formula & space group & method & result \\
\hline
Ba6Ga2NF & Fm-3m & r2SCAN+rVV10 & absorptive part of the interband relative permittivity at 0.5 eV 28; absorptive part of the interband relative permittivity at 0.75 eV 12; absorptive part of the interband relative permittivity at 1 eV 11; absorptive part of the interband relative permittivity at 1.25 eV 11; absorptive part of the interband relative permittivity at 1.5 eV 11; absorptive part of the interband relative permittivity at 2 eV 9.8 \\
BaYCuSeS2 & Cmcm & r2SCAN & average net Bader charge per Ba atom 1.49 e; average net Bader charge per Y atom 1.99 e; average net Bader charge per Cu atom 0.35 e; average net Bader charge per Se atom -1.21 e; average net Bader charge per S atom -1.31 e \\
Mg16TaAl12 & R3m & r2SCAN & ρ × λ (worst axis) 28.4 ×10⁻¹⁶ Ω m² \\
C10H16N2O4 & P21 & r2SCAN+SOC & VB spin splitting 0.00 meV; CB spin splitting 0.00 meV \\
Y5Ni3 & P63/mcm & r2SCAN & absorption cross section per particle volume (C_abs/V) for a small sphere immersed in water, 400 to 700 nm 16 μm²/μm³; absorption cross section per particle volume (C_abs/V) for a small sphere immersed in water, 700 to 1350 nm 5.7 μm²/μm³ \\
Ba3CaAu4 & P4/mmm & r2SCAN & ΔEf -0.76 eV/atom \\
Zn2Ga7Al2 & C2/m & r2SCAN & Zn 3d partial density of states at the Fermi level per eV per Zn atom 0.013; Ga 4s partial density of states at the Fermi level per eV per Ga atom 0.092; Ga 4p partial density of states at the Fermi level per eV per Ga atom 0.27; Al 3p partial density of states at the Fermi level per eV per Al atom 0.21 \\
RbMnFeCl5 & C2/c & r2SCAN+U+rVV10 shifted to the HSE06 gap & refractive index along the a axis at 589 nm 1.74; refractive index at 589 nm in a direction 4° from the b axis 1.76; index of refraction at 589 nm almost perpendicular to the ab-plane 1.77 \\